Calculated properties

| Crystal | Case | Functional | Remark | Highest harmonic vibrational frequency of H [1/cm] | Bader charge of H [e] |
|---|---|---|---|---|---|
| H interstitial in amorphous In-Ti-O (In:Ti = 5:1) | -1 charge state, H–In bond lengths 1.81 Å and 2.18 Å, shortest H···O distance 2.48 Å | DFT-r2SCAN | a learned potential made the glass; this method's wavenumbers just missed their lab check | 1533 | -0.48 |
| interstitial H in amorphous Sn-Zn oxide (Sn:Zn = 2:1) | charge -1, with H bonded to Sn at 1.72 Å, and 2.48 Å from the nearest O | DFT-r2SCAN | a learned potential made the glass; this method's wavenumbers just missed their lab check | 1891 | -0.33 |